Task: estimate the r2SCAN+rVV10 result for LaMg2NbO6 (I4/m).
Answer: formation energy from the elements -2.6 eV per atom